Simulation summary

Task: estimate the LAK on r2SCAN geometries result for a Zn atom (neighbours O at 1.92, 1.97 and 1.98 Å; nearest metal Zn at 2.99 Å; 1.75 Å from the defect) at an O vacancy (charge +1; the missing O was bonded to 1 Ga and 2 Zn; nearest metals Zn at 1.8 Å, Ga at 1.8 Å, Ga at 2.8 Å, Zn at 2.9 Å and Zn at 3.4 Å) in a-InGaZnO (In:Ga:Zn = 1:3:6) (remark: not checked against measurements; a learned potential made the glass; it may ionize in a larger cell; the isotropic part lacks core polarization; this form is never the stable one in HSE06).
Answer: isotropic ⁶⁷Zn hyperfine coupling 248 MHz, principal ⁶⁷Zn hyperfine value (smallest in size) 238 MHz, principal ⁶⁷Zn hyperfine value (middle in size) 239 MHz and principal ⁶⁷Zn hyperfine value (largest in size) 266 MHz

Q: What does DFT (r2SCAN) give for a Zn atom (neighbours O at 1.90, 1.90 and 1.92 Å; H at 1.71 Å; nearest metal Ga at 3.12 Å; 1.71 Å from the defect) at interstitial H (charge 0; as H on metal; nearest metals Zn at 1.7 Å, Zn at 2.0 Å, Ga at 2.7 Å, Zn at 2.9 Å and In at 3.2 Å) in InGaZnO4 in the amorphous state (remark: a learned potential made the glass; the isotropic part lacks core polarization; this form is never the stable one in HSE06)?
A: The isotropic ⁶⁷Zn hyperfine coupling is -42.6 MHz, the principal ⁶⁷Zn hyperfine value (smallest in size) is -21.7 MHz, the principal ⁶⁷Zn hyperfine value (middle in size) is -46.8 MHz and the principal ⁶⁷Zn hyperfine value (largest in size) is -59.4 MHz.